DFT results

ordered CsCl0.75Br0.25 (Pmmm), I_Br defect, 1 in 4 | MACE-MPA-0+D3(BJ) (machine-learned potential) | substitution energy 0.6 eV
AuAlV2O7 (C2), W_V defect, 1 in 6 | GGA-PBEsol | substitution energy 1.8 eV
ordered Sn0.75Ge0.25O2 (P2), In_Sn defect (site 1 of 3), 1 in 6 | PBE+D3 (remark: doubtful: it includes the strain energy of another functional's geometry) | substitution energy 1.6 eV
indium monotelluride (InTe) (I4/mcm), Se_Te defect, under +1% of biaxial strain in the (001) plane, 1 in 16 | r²SCAN | substitution energy -0.3 eV
Al2NP (P3m1), Ge_Al defect (3-fold site), 1 in 18 | GGA-PBE | substitution energy 2.2 eV
MoCr2Si6 (C222), vanadium substitutional on molybdenum, 1 in 4 | vdW-DF-cx (remark: doubtful: it includes the strain energy of another functional's geometry) | substitution energy -0.3 eV
cuprite (copper(I) oxide), Mg_Cu defect, 1 in 16 | GGA-PBEsol | substitution energy -1.5 eV
GeSi5C5Sn (P3m1), Ga_Si defect (site 1 of 5), 1 in 20 | LDA (remark: doubtful: it includes the strain energy of another functional's geometry) | substitution energy 0.6 eV
MoRh (R-3m), Ni_Rh defect, under -1% of biaxial strain in the (0001) plane ({111} on the underlying cubic axes), 1 in 16 | r2SCAN+rVV10 | substitution energy 0.5 eV
InGaPAs (P3m1), Zn_In defect, 1 in 9 | GGA-PBEsol (remark: doubtful) | substitution energy 0.3 eV
CdI2-type hafnium disulfide, Cl_S defect, 1 in 18 | r2SCAN+D3(BJ) | substitution energy 0.0 eV
zinc-blende InSb (F-43m), P substituting for Sb, 1 in 16 | GGA-PBE (remark: doubtful) | substitution energy 0.0 eV
Mg2SnSiN4 (I-4), Cu_Mg defect (site 1 of 2), 1 in 8 | MACE-MPA-0 (machine-learned potential) | substitution energy 3.3 eV
W2AlSi3 (P4mm), Sn_Si defect (next to 4 Al, 1 Si and 5 W), 1 in 12 | optB88-vdW (remark: doubtful: it includes the strain energy of another functional's geometry) | substitution energy 1.9 eV
fluorite-type PtIn2, Zn_In defect, 1 in 16 | GGA-PBEsol | substitution energy 0.4 eV
TaAlB4 (Pmmm), Pb_Al defect, 1 in 4 | GGA-PBEsol (remark: doubtful: it includes the strain energy of another functional's geometry) | substitution energy 5.7 eV